Computed values

substitutional Sb impurity at a lattice site 2.3 Å beneath the (10$\bar{1}$1) surface of Ru
functional: rev-vdW-DF2
vertical offset of Sb above the highest atoms of the clean substrate: -2.26 Å
Sb displacement from the ideal lattice site: 0.02 Å
closest antimony–ruthenium contact distance: 2.69 Å
net Bader charge of Sb: 0.58 e
maximum host-atom displacement Δr$_{max}$: 0.16 Å